Calculated properties

wurtzite GaN alloyed with Ca and Sn at 4.17% and 4.17% of the cation sites, respectively, relaxed lattice parameters and positions (zero stress), one Ga₄₄Ca₂Sn₂N₄₈ SQS, no configurational averaging by HSE06 on r²SCAN+rVV10 geometries (remark: this method missed its lab check) → calculated bandgap energy (counting any defect levels) 2.92 eV
monolayer of TiOBr₂ isostructural with NbOI₂, polar initial guess, then relaxed by HSE06 on r²SCAN+rVV10 geometries (remark: not checked against measurements) → calculated bandgap energy 2.60 eV
polar orthorhombic Hf₀.₅Zr₀.₅O₂ (space group 29) with a cation-site Sn fraction of 6.25%, film orientation (111), biaxial strain -2%, one Hf₁₅Zr₁₅Sn₂O₆₄ SQS, switching path: uniform, polar ↔ spacer layer swap by HSE06 on r²SCAN+rVV10 geometries → calculated bandgap energy (at the transition state) 5.56 eV
Ca-substituted polar orthorhombic ZrO₂ with Ca on 6.25% of cation sites and 3.12% of the O sites vacant to compensate it, (001) film, εxx = εyy = +2%, single SQS cell (Zr₃₀Ca₂O₆₂), lowest unconstrained switching pathway found, 32 f.u. switched by HSE06 on r²SCAN+rVV10 geometries (remark: the polar phase is strongly distorted) → calculated bandgap energy (at the transition state) 5.12 eV
polar orthorhombic (Pca21) Hf0.5Zr0.5O2 with Sr on 3.12% of the cation sites and Ta on 6.25% of the cation sites, stress-free, one quasi-random Zr15Hf14Ta2SrO64 cell by DFT-PBEsol (remark: not checked against measurements) → calculated bandgap energy (counting any defect levels) 3.62 eV
sphalerite-structure AlN:(Be,Hf) with 12.5 at.% Be and 12.5 at.% Hf relative to all cations, relaxed lattice parameters and positions (zero stress), one Al₃₆Be₆Hf₆N₄₈ SQS, no configurational averaging by HSE06 on r²SCAN+rVV10 geometries (remark: this method missed its lab check) → calculated bandgap energy (counting any defect levels) 3.61 eV
perovskite SrZrO₃ with 1 Y_Zr and 1 Ta_Zr substitutions in 8 formula units, most stable ordering identified (P1̄), optimized at zero stress by DD-PBE0 on r²SCAN+rVV10 geometries (remark: not checked against measurements) → calculated bandgap energy 5.19 eV
Mg/Zr co-substituted wurtzite-type AlN with cation fractions x_Mg = 25% and x_Zr = 25% and the dopants segregated into completely filled [0001] columns, zero stress, Al₂₄Mg₁₂Zr₁₂N₄₈ supercell, lowest-energy unconstrained polarization switching path found for 48 formula units by HSE06 on r²SCAN+rVV10 geometries → calculated bandgap energy (at the transition state) 3.40 eV
bilayer of GaSe-type GaInSe2 (Se-In-Ga-Se from the bottom) on ZrSe2 in AbC BaaB stacking, anion positions in capital letters, lowest plane first, strained to remove the lattice mismatch by HSE06 on r²SCAN+rVV10 geometries (remark: not checked against measurements) → calculated bandgap energy 1.32 eV
wurtzite GaN alloyed with Be and Hf at 4.17% and 4.17% of the cation sites, respectively, stress-free, single Ga₄₄Be₂Hf₂N₄₈ special quasirandom structure, collective polarization reversal through the hexagonal-BN-like intermediate by HSE06 on r²SCAN+rVV10 geometries → calculated bandgap energy (at the transition state) 2.70 eV
Sr-substituted polar orthorhombic HfO₂ with Sr on 6.25% of cation sites and 3.12% of the O sites vacant to compensate it, (111) film, -2% biaxial strain, Hf₃₀Sr₂O₆₂ SQS cell, homogeneous polarization switching via Pbcm with O crossing the cation planes by HSE06 on r²SCAN+rVV10 geometries → calculated bandgap energy (at the transition state) 5.05 eV
polar orthorhombic (Pca21) Hf₀.₅Zr₀.₅O₂, (101) film, εxx = εyy = -3%, single SQS cell (Hf₁₆Zr₁₆O₆₄), lowest unconstrained switching pathway found, 32 f.u. switched by HSE06 on r²SCAN+rVV10 geometries → calculated bandgap energy (at the transition state) 5.78 eV
bilayer ZnBr₂ on ZrS₂ (CdI₂-type, parallel, AbC BcA), anion positions in capital letters, lowest plane first, strained to remove the lattice mismatch by HSE06 on r²SCAN+rVV10 geometries (remark: not checked against measurements) → calculated bandgap energy 2.08 eV
cerium-doped Hf₀.₅Zr₀.₅O₂, antipolar orthorhombic phase (Pbca), dopant concentration 12.5% of cation sites, 0% biaxial strain relative to the polar phase's (111) plane, lowest-energy orientation for this phase, one Hf₁₄Zr₁₄Ce₄O₆₄ SQS cell by r²SCAN+rVV10 (remark: not checked against measurements) → calculated bandgap energy (counting any defect levels) 2.39 eV
wurtzite GaN alloyed with Zn and Si at 16.7% and 16.7% of the cation sites, respectively, Ga₃₂Zn₈Si₈N₄₈ SQS (one configuration), (0001) film strained biaxially by 0%, homogeneous +P to -P or reverse switching through the layered hexagonal structure by HSE06 on r²SCAN+rVV10 geometries → calculated bandgap energy (at the transition state) 2.76 eV
monoclinic (P21/c) Hf0.5Zr0.5O2 with C on 3.12% of the anion sites and compensating vacancies on 3.12% of the O sites, stress-free, one quasi-random Hf16Zr16C2O60 cell by HSE06 on r²SCAN+rVV10 geometries (remark: not checked against measurements) → calculated bandgap energy (counting any defect levels) 3.67 eV
Ba,Ta-codoped polar orthorhombic HfO₂ (Pca2₁) with 6.25% Ba and 12.5% Ta on the cation sites, relaxed lattice parameters and positions (zero stress), one Hf₂₆Ta₄Ba₂O₆₄ SQS, no configurational averaging by DFT-PBEsol (remark: not checked against measurements) → calculated bandgap energy (counting any defect levels) 3.00 eV
La-substituted polar orthorhombic Hf₀.₅Zr₀.₅O₂ with La on 12.5% of cation sites and 3.12% of the O sites vacant to compensate it, (111) film, 0% biaxial strain, Hf₁₄Zr₁₄La₄O₆₂ SQS cell, homogeneous polarization switching via Pbcm with O crossing the cation planes by HSE06 on r²SCAN+rVV10 geometries (remark: includes an atom's hop to another site) → calculated bandgap energy (at the transition state) 4.50 eV
layered hexagonal AlN (layers constrained to be planar) with 8.33% of the cations replaced by Y atoms that fill adjacent basal planes one after another, supercell of Al₄₄Y₄N₄₈, σij = 0 for all components by HSE06 on r²SCAN+rVV10 geometries (remark: this method missed its lab check) → calculated bandgap energy (counting any defect levels) 3.83 eV
ZrO₂:Sn (6.25 cat%) in the monoclinic P21/c phase, +2% biaxial strain relative to the polar phase's (001) plane, lowest-energy orientation for this phase, one Zr₃₀Sn₂O₆₄ SQS cell by DFT (LDA) (remark: not checked against measurements) → calculated bandgap energy (counting any defect levels) 3.41 eV
Al,P-codoped polar orthorhombic Hf₀.₅Zr₀.₅O₂ (Pca2₁) with 3.12% Al and 3.12% P on the cation sites, relaxed lattice parameters and positions (zero stress), one Hf₁₅Zr₁₅AlPO₆₄ SQS, no configurational averaging by r²SCAN+rVV10 (remark: not checked against measurements) → calculated bandgap energy (counting any defect levels) 4.35 eV
wurtzite Zn₀.₆₇Mg₀.₃₃O in which Li replaces 4.17% of the cations and 2.08% of the O sites are left vacant for charge compensation, stress-free, single Zn₃₀Mg₁₆Li₂O₄₇ special quasirandom structure, collective polarization reversal through the hexagonal-BN-like intermediate by HSE06 on r²SCAN+rVV10 geometries → calculated bandgap energy (at the transition state) 3.22 eV
NaCl-type CaO with 4 Ba substituted for Ca per 16 formula units, SG P1, 1 SQS cell, unstressed by HSE06 on r²SCAN+rVV10 geometries (remark: not checked against measurements) → calculated bandgap energy 4.28 eV
Al,Nb-codoped polar orthorhombic HfO₂ (Pca2₁) with 6.25% Al and 6.25% Nb on the cation sites, 0% biaxial strain relative to the polar phase's (001) plane, lowest-energy orientation for this phase, one Hf₂₈Al₂Nb₂O₆₄ SQS cell by HSE06 on r²SCAN+rVV10 geometries (remark: not checked against measurements) → calculated bandgap energy (counting any defect levels) 4.70 eV
sphalerite-structure GaN:(Mg,Sn) with 4.17 at.% Mg and 4.17 at.% Sn relative to all cations, relaxed lattice parameters and positions (zero stress), one Ga₄₄Mg₂Sn₂N₄₈ SQS, no configurational averaging by DFT-PBEsol (remark: the same calculation in HSE06 missed its lab check) → calculated bandgap energy (counting any defect levels) 1.20 eV
antipolar o-Hf₀.₅Zr₀.₅O₂ (Pbca) with 6.25% Sr cation substitution compensated by 3.12% vacancies on the O sublattice, 0% biaxial strain relative to the polar phase's (001) plane, lowest-energy orientation for this phase, one Hf₁₅Zr₁₅Sr₂O₆₂ SQS cell by DFT (r2SCAN) (remark: not checked against measurements) → calculated bandgap energy (counting any defect levels) 4.38 eV
rock salt AlN with P on 4.17% of the anion sites, supercell of Al₄₈P₂N₄₆, σij = 0 for all components by HSE06 on r²SCAN+rVV10 geometries (remark: this method missed its lab check) → calculated bandgap energy (counting any defect levels) 3.74 eV
Ga-substituted polar orthorhombic ZrO₂ with Ga on 6.25% of cation sites and 1.56% of the O sites vacant to compensate it, -1% biaxial strain relative to the polar phase's (001) plane, lowest-energy orientation for this phase, one Zr₃₀Ga₂O₆₃ SQS cell by HSE06 on r²SCAN+rVV10 geometries (remark: not checked against measurements) → calculated bandgap energy (counting any defect levels) 5.20 eV
rock salt-type GaN:Be,Zr (4.17% Be, 4.17% Zr, relative to all cations), relaxed lattice parameters and positions (zero stress), one Ga₄₄Be₂Zr₂N₄₈ SQS, no configurational averaging by HSE06 on r²SCAN+rVV10 geometries (remark: this method missed its lab check) → calculated bandgap energy (counting any defect levels) 2.07 eV
polar orthorhombic (Pca21) Hf0.5Zr0.5O2 with Ba on 3.12% of the cation sites and compensating vacancies on 1.56% of the O sites, (111) film at -2% biaxial strain, one quasi-random Zr16Hf15BaO63 cell, lowest unconstrained path found for polarization reversal in 32 formula units by HSE06 on r²SCAN+rVV10 geometries → calculated bandgap energy (at the transition state) 5.43 eV
GaSe 4-layer slab, AbbA/BccB/CbbC/AccA stacking, stacking written from the bottom layer up, anion sites capitalized by rev-vdW-DF2 with spin-orbit coupling (remark: not checked against measurements) → calculated bandgap energy 1.01 eV
polar orthorhombic HfO₂ (space group 29) with a cation-site Sn fraction of 6.25%, uniform switching through the tetragonal structure, (001) film, ε_biax = -2%, one quasirandom Hf₃₀Sn₂O₆₄ cell by HSE06 on r²SCAN+rVV10 geometries → calculated bandgap energy (at the transition state) 5.91 eV